## interstitial H in a stack of monoclinic HfO2(010) between TiN(001) electrodes with 3.7 extra O per nm², in monoclinic HfO2, 5.6 Å from the outermost electrode plane at interface 1, 9.4×10¹³ cm⁻²
r2SCAN meta-GGA results
remark: one site in one model; includes a wider rearrangement of the stack; only one void was searched; not checked against measurements
E_form (E_F = electrode Fermi level, μ referenced to molecular H2): 0.78 eV